At the r²SCAN+rVV10 level, α-O in C2/m shows a maximum atom-resolved spin moment of 0.830 μ_B. According to TM, CuSnOS in P4/nmm has an electronic DOS in a window of about ±0.2 eV centered on the Fermi energy of 0.400 states/eV per atom. At the r2SCAN level, Nb7C2N5 in Immm, #71 (Immm order with 43% unlike pairs) shows a cell volume per atom of 10.9 Å3/atom. When VPt3 (phase not stated) is measured, the ordered moment is 1 μB (for V, 1.7 K, atomically ordered). At the r2SCAN level, VPt3 in P63/mmc (remark: doubtful: two programs disagree under PBEsol) shows an electronic DOS in a window of about ±0.2 eV centered on the Fermi energy of 0.865 states/eV per atom and a maximum atom-resolved spin moment of 1.233 μ_B. At the PET-OMAD-S (machine-learned potential) level, Nb2MoO6 in P-31c, #163 shows a cell volume per atom of 11.2 Å3/atom. At the HSE06 level, Mg2Fe3In in R-3m, #166 (remark: doubtful: it includes the strain energy of another functional's geometry) shows a formation energy from the elements of 0.17 eV/atom. According to r2SCAN, Co2AlInO8 in P-1, #2 (spins ferromagnetic) has a formation energy from the elements of -1.46 eV/atom. At the PBEsol level, Pb2Hf2ZrO8 in C2/m, #12 (at 10 GPa) shows a threshold energy for strong absorption (10 per micrometer) of 3.751 eV, a power reflection coefficient at 589 nm of 17.61 %, a refractive index at 589 nm of 2.446, an optical extinction coefficient at a wavelength of 589 nm of 0.000, a refractive index at 193 nm of 2.433 and an optical extinction coefficient at a wavelength of 193 nm of 1.553.